Computed values

Within HSE06, triclinic NaAgCdSiS2Se2 in P1, no. 1 is found to have a computed band gap of 2.18 eV.

Within r²SCAN+D3(BJ)-ATM, Rb2AuCuSe2 in C2/m is found to have a computed band gap of 1.66 eV.

Within PBEsol, orthorhombic Ta2ZrC3 in Immm, no. 71 is found to have a DOS within ~0.2 eV of EF of 0.287 states/eV per atom, an orientationally averaged unscreened plasma frequency of 6.709 eV and a bulk resistivity × MFP, directional mean of 9.087 10⁻¹⁶ Ω m².

tetragonal Cs2MoOF5 in I4mm, no. 107 was studied in r²SCAN+D3(BJ)-ATM, where its maximum local spin moment equals 0.533 μB.